According to hybrid DFT (HSE06), Bi₂SrO₆ in P3̄1m, no. 162 (at 2.5 GPa) has a calculated energy band gap of 3.0 eV. Measurements on Bi2SrO6 (P-31m) at ambient pressure find an optical gap of 1.93 eV (diffuse reflectance).
According to hybrid DFT (HSE06), Al₂SSe₂ in Cc, no. 9 has a calculated energy band gap of 3.7 eV.